Relaxed structures from a DFT study of the reaction OMe* → O* + CH3* (ligand's decomposition on a metal; following MeOH → OMe* + H) on bare Al(111)

They can include metastable forms and reference structures, such as a clean host or a free molecule. Learned potentials proposed many of the starting structures, and made any amorphous part.

A slab (Al64CH3O), relaxed in r2SCAN+rVV10 with the first 32 atoms held:
69
Lattice="11.281 0 0 -5.6405 9.7696 0 0 0 22.5" pbc="T T F"
Al 0 1.628 6
Al 2.82 1.628 6
Al 5.64 1.628 6
Al 8.461 1.628 6
Al -1.41 4.071 6
Al 1.41 4.071 6
Al 4.23 4.071 6
Al 7.051 4.071 6
Al -2.82 6.513 6
Al 0 6.513 6
Al 2.82 6.513 6
Al 5.64 6.513 6
Al -4.23 8.956 6
Al -1.41 8.956 6
Al 1.41 8.956 6
Al 4.23 8.956 6
Al 1.41 0.814 8.303
Al 4.23 0.814 8.303
Al 7.051 0.814 8.303
Al 9.871 0.814 8.303
Al 0 3.257 8.303
Al 2.82 3.257 8.303
Al 5.64 3.257 8.303
Al 8.461 3.257 8.303
Al -1.41 5.699 8.303
Al 1.41 5.699 8.303
Al 4.23 5.699 8.303
Al 7.051 5.699 8.303
Al -2.82 8.141 8.303
Al 0 8.141 8.303
Al 2.82 8.141 8.303
Al 5.64 8.141 8.303
Al 8.475 0.003 10.586
Al 11.266 0.004 10.585
Al 1.401 2.445 10.578
Al 4.23 2.447 10.587
Al 7.06 2.445 10.577
Al -1.41 2.451 10.592
Al -2.813 4.891 10.592
Al -0.007 4.891 10.591
Al 2.812 4.889 10.575
Al 5.648 4.889 10.575
Al 1.421 7.323 10.581
Al 4.23 7.327 10.588
Al 7.04 7.323 10.58
Al -1.41 7.376 10.592
Al -2.813 9.761 10.585
Al -0.007 9.761 10.585
Al 4.23 4.09 12.842
Al -0.005 1.63 12.912
Al 2.786 1.604 12.903
Al 5.674 1.605 12.903
Al 8.466 1.63 12.911
Al -1.41 4.073 12.909
Al 1.411 4.063 12.905
Al 7.05 4.063 12.906
Al -2.815 6.538 12.877
Al -0.003 6.537 12.877
Al 2.826 6.501 12.906
Al 5.636 6.501 12.905
Al -4.246 8.926 12.866
Al 1.425 8.925 12.867
Al 4.23 8.954 12.915
O 4.229 0.827 13.705
Al -1.406 8.783 13.971
C -1.411 8.47 15.911
H -1.375 7.412 16.179
H -2.312 8.901 16.357
H -0.549 8.964 16.37

A slab (Al64CH3O), relaxed in r2SCAN+rVV10 with the first 32 atoms held:
69
Lattice="11.281 0 0 -5.6405 9.7696 0 0 0 22.5" pbc="T T F"
Al 0 1.628 6
Al 2.82 1.628 6
Al 5.64 1.628 6
Al 8.461 1.628 6
Al -1.41 4.071 6
Al 1.41 4.071 6
Al 4.23 4.071 6
Al 7.051 4.071 6
Al -2.82 6.513 6
Al 0 6.513 6
Al 2.82 6.513 6
Al 5.64 6.513 6
Al -4.23 8.956 6
Al -1.41 8.956 6
Al 1.41 8.956 6
Al 4.23 8.956 6
Al 1.41 0.814 8.303
Al 4.23 0.814 8.303
Al 7.051 0.814 8.303
Al 9.871 0.814 8.303
Al 0 3.257 8.303
Al 2.82 3.257 8.303
Al 5.64 3.257 8.303
Al 8.461 3.257 8.303
Al -1.41 5.699 8.303
Al 1.41 5.699 8.303
Al 4.23 5.699 8.303
Al 7.051 5.699 8.303
Al -2.82 8.141 8.303
Al 0 8.141 8.303
Al 2.82 8.141 8.303
Al 5.64 8.141 8.303
Al 8.475 0.004 10.586
Al 11.266 0.004 10.584
Al 1.401 2.446 10.577
Al 4.23 2.446 10.587
Al 7.061 2.446 10.577
Al -1.41 2.451 10.592
Al -2.812 4.893 10.591
Al -0.007 4.891 10.59
Al 2.813 4.888 10.575
Al 5.649 4.889 10.575
Al 1.421 7.321 10.582
Al 4.23 7.326 10.589
Al 7.04 7.322 10.582
Al -1.41 7.376 10.593
Al -2.813 9.761 10.583
Al -0.006 9.761 10.583
Al 4.234 4.086 12.841
Al -0.008 1.629 12.911
Al 2.785 1.598 12.901
Al 5.675 1.606 12.899
Al 8.464 1.631 12.911
Al -1.408 4.072 12.906
Al 1.415 4.056 12.905
Al 7.053 4.066 12.905
Al -2.812 6.542 12.881
Al 0.002 6.531 12.877
Al 2.829 6.495 12.908
Al 5.637 6.501 12.908
Al -4.249 8.926 12.865
Al 1.426 8.922 12.868
Al 4.226 8.953 12.913
O 4.233 0.824 13.7
Al -1.395 8.778 13.968
C -1.421 8.477 15.909
H -1.537 7.427 16.185
H -0.493 8.847 16.358
H -2.247 9.039 16.357

A slab (Al64CH3O), relaxed in r2SCAN+rVV10 with the first 32 atoms held:
69
Lattice="11.281 0 0 -5.6405 9.7696 0 0 0 22.5" pbc="T T F"
Al 0 1.628 6
Al 2.82 1.628 6
Al 5.64 1.628 6
Al 8.461 1.628 6
Al -1.41 4.071 6
Al 1.41 4.071 6
Al 4.23 4.071 6
Al 7.051 4.071 6
Al -2.82 6.513 6
Al 0 6.513 6
Al 2.82 6.513 6
Al 5.64 6.513 6
Al -4.23 8.956 6
Al -1.41 8.956 6
Al 1.41 8.956 6
Al 4.23 8.956 6
Al 1.41 0.814 8.303
Al 4.23 0.814 8.303
Al 7.051 0.814 8.303
Al 9.871 0.814 8.303
Al 0 3.257 8.303
Al 2.82 3.257 8.303
Al 5.64 3.257 8.303
Al 8.461 3.257 8.303
Al -1.41 5.699 8.303
Al 1.41 5.699 8.303
Al 4.23 5.699 8.303
Al 7.051 5.699 8.303
Al -2.82 8.141 8.303
Al 0 8.141 8.303
Al 2.82 8.141 8.303
Al 5.64 8.141 8.303
Al 2.815 0.01 10.584
Al 8.468 0.005 10.575
Al -1.401 2.446 10.591
Al 1.451 2.419 10.59
Al 4.219 2.441 10.584
Al 7.058 2.449 10.578
Al -2.813 4.881 10.592
Al 0.002 4.875 10.592
Al 2.821 4.897 10.581
Al 5.651 4.896 10.585
Al -1.412 7.317 10.578
Al 1.409 7.318 10.575
Al 4.23 7.328 10.588
Al 7.046 7.313 10.585
Al 0.003 9.768 10.588
Al 5.631 9.763 10.581
Al 1.426 8.946 12.842
Al 0.027 1.618 12.877
Al 8.455 1.631 12.906
Al 5.638 1.669 12.903
Al -1.406 4.068 12.909
Al 1.433 4.051 12.877
Al 4.214 4.1 12.868
Al 7.057 4.074 12.911
Al -2.82 6.507 12.912
Al -0.005 6.516 12.906
Al 2.812 6.524 12.905
Al 5.639 6.514 12.914
Al -1.446 8.938 12.903
Al -4.264 8.955 12.868
Al 4.217 8.957 12.905
O 4.242 0.808 13.703
Al 2.671 1.714 13.973
C 2.403 1.868 15.914
H 1.474 2.375 16.185
H 2.389 0.872 16.367
H 3.233 2.423 16.362
